Simulation summary

CoGa5La3 in P-62m, hexagonal; r2SCAN meta-GGA; formation energy -0.57 eV/atom